r2SCAN gives hexagonal HfCo₆Ge₄Si₂ (P6̄m2) a volume of 12.4 Å³ per atom.
TPSS gives B4N3P (Cm) a calculated band gap of 1.50 eV.
PBEsol gives lithium niobate-type zinc metagermanate (ε_biax = -1% in the (0001) plane) an electron effective mass of 0.23 electron masses.
PBEsol gives tetragonal CoFe₃ (P4/mmm) a density of 8.544 g/cm³, a mean distance to the nearest neighbour of 2.425 Å, a lattice constant a of 2.797 Å, a lattice constant c of 5.626 Å and a mean distance from the Co site to its 8 nearest neighbours of 2.423 Å.
PBEsol predicts that orthorhombic WMo₃N₄ (Fmm2) has a density of states within about 0.2 eV of the Fermi level of 0.549 states/eV per atom.
r2SCAN predicts that tetragonal VWGe₂Si₂ (P4/mmm) (ε_biax = +2% in the (001) plane) has a calculated band gap of 0.00 eV.
LDA gives trigonal GaGe₂InTe₅ (P3m1) a density of states within about 0.2 eV of the Fermi level of 0.360 states/eV per atom.
PBE predicts that fcc cobalt (uniaxially strained by +1.5% along [111], zero transverse strain) has a mean distance to the nearest neighbour of 2.491 Å, a shortest distance from Co to its first shell of neighbours of 2.491 Å and a longest distance from Co to its first shell of neighbours of 2.516 Å.
PBE predicts that orthorhombic NaMnAsO₄ (Pnma) (sheared by +1.2% between the [010] and [100] axes) (remark: not the ground state) has a magnetic moment of 0.71 μB per atom.
PBEsol gives hexagonal In₂MgPb (P6₃/mmc) a calculated band gap of 0.00 eV.
PBE predicts that a nanosheet of indium monotelluride (InTe) (biaxial in-plane strain ε = +1%) has an energy relative to the unstrained cell of 1.089 meV/atom and a mean in-plane stress, positive in tension of 0.495 N/m.
PBE predicts that monoclinic CdZn₅O₆ (Cm) has a formation energy of -1.35 eV per atom.